{"formula": "Al2TeSe2", "sg": "I41md", "xc": "r²SCAN+rVV10", "density ρ [g/cm^3]": 4.00, "signed distance to the hull of all other phases (positive above) [meV per atom]": -18, "cohesive energy of the solid [eV per atom]": 3.93}
{"formula": "CeOs₄P₃", "sg": "#123", "xc": "r²SCAN", "density ρ [g/cm^3]": 13.24, "signed distance to the hull of all other phases (positive above) [meV per atom]": 146, "cohesive energy of the solid [eV per atom]": 6.35, "density of states at the Fermi energy [per eV per atom]": 0.37}
{"formula": "MgW₂S₇", "sg": "#5", "xc": "r²SCAN+rVV10", "density ρ [g/cm^3]": 3.65, "signed distance to the hull of all other phases (positive above) [meV per atom]": 280, "cohesive energy of the solid [eV per atom]": 4.63}
{"formula": "K2PdO2", "sg": "Immm", "xc": "r²SCAN+rVV10", "density ρ [g/cm^3]": 4.56, "signed distance to the hull of all other phases (positive above) [meV per atom]": -88, "cohesive energy of the solid [eV per atom]": 3.63, "experiment": "density 4.436 g/cm³ (X-ray density, X-ray diffraction)"}
{"formula": "MgPt₃O₆", "sg": "#65", "xc": "r²SCAN", "density ρ [g/cm^3]": 10.46, "signed distance to the hull of all other phases (positive above) [meV per atom]": -42, "cohesive energy of the solid [eV per atom]": 4.71}
{"formula": "KTcO₄", "sg": "#62", "xc": "r²SCAN", "density ρ [g/cm^3]": 3.33, "signed distance to the hull of all other phases (positive above) [meV per atom]": 18, "cohesive energy of the solid [eV per atom]": 4.90}
{"formula": "YRhSn₂", "sg": "#63", "xc": "r²SCAN", "density ρ [g/cm^3]": 8.20, "signed distance to the hull of all other phases (positive above) [meV per atom]": 5, "cohesive energy of the solid [eV per atom]": 4.79, "density of states at the Fermi energy [per eV per atom]": 0.38}
{"formula": "CdSe", "sg": "#225", "xc": "r²SCAN", "density ρ [g/cm^3]": 6.92, "signed distance to the hull of all other phases (positive above) [meV per atom]": 104, "cohesive energy of the solid [eV per atom]": 2.46, "density of states at the Fermi energy [per eV per atom]": 0.04, "experiment": "CdSe (P63mc): density 5.66 g/cm³, cohesive energy 484 kJ/mol, or 2.51 eV per atom (heats of formation)"}
{"formula": "Sillén-type BaBiO₂Br", "sg": "#63", "xc": "r²SCAN+rVV10", "density ρ [g/cm^3]": 6.71, "signed distance to the hull of all other phases (positive above) [meV per atom]": -76, "cohesive energy of the solid [eV per atom]": 4.58}
{"formula": "SrSn3S4", "sg": "Cm", "xc": "r²SCAN+rVV10", "density ρ [g/cm^3]": 4.67, "signed distance to the hull of all other phases (positive above) [meV per atom]": 3, "cohesive energy of the solid [eV per atom]": 4.09}
{"formula": "Na₄Ru(NO₂)₆·H₂O", "sg": "#15", "xc": "r²SCAN", "density ρ [g/cm^3]": 2.65, "signed distance to the hull of all other phases (positive above) [meV per atom]": 100, "cohesive energy of the solid [eV per atom]": 3.98}
{"formula": "CrOCl", "sg": "Pmmn", "xc": "r²SCAN+rVV10", "density ρ [g/cm^3]": 3.64, "signed distance to the hull of all other phases (positive above) [meV per atom]": 29, "cohesive energy of the solid [eV per atom]": 4.70, "experiment": "density 3.5 g/cm³"}
{"formula": "Mg₂IrH₇", "sg": "#225", "xc": "r²SCAN", "density ρ [g/cm^3]": 5.60, "signed distance to the hull of all other phases (positive above) [meV per atom]": 162, "cohesive energy of the solid [eV per atom]": 2.91}
{"formula": "NaCeNTe", "sg": "#129", "xc": "r²SCAN+rVV10", "density ρ [g/cm^3]": 5.69, "signed distance to the hull of all other phases (positive above) [meV per atom]": 70, "cohesive energy of the solid [eV per atom]": 4.68}
{"formula": "TlIF₄", "sg": "#83", "xc": "vdW-DF-cx", "density ρ [g/cm^3]": 4.98, "signed distance to the hull of all other phases (positive above) [meV per atom]": 33}
{"formula": "half-Heusler ErNiSb", "sg": "#216", "xc": "r²SCAN", "density ρ [g/cm^3]": 9.39, "signed distance to the hull of all other phases (positive above) [meV per atom]": -124}